{"compound": "Mg2SiO4", "space_group": "Cmc21", "system": "Zr substituting for Mg (4-fold site), 1 in 12", "method": "r²SCAN+rVV10", "substitution energy E_sub [eV]": 3.61}
{"compound": "ZnHgSe₂", "space_group": "Cm", "method": "DFT (PBEsol)", "bulk modulus B [GPa]": 56}
{"compound": "Sc₂AsS", "space_group": "R3̄m", "system": "(112̄0) surface plane, 3.7 Å thick", "method": "DFT (r2SCAN)", "avg. NN distance rNN [Å]": 2.490, "film thickness measured between the outermost atomic centers [Å]": 2.477, "minimum interatomic distance [Å]": 2.462}
{"compound": "CaRuGa₂", "space_group": "R3̄m", "system": "point defect v_Ru⁰, vs. pure elements, 32 atoms/cell", "method": "r²SCAN+rVV10", "defect formation energy [eV]": 0.78}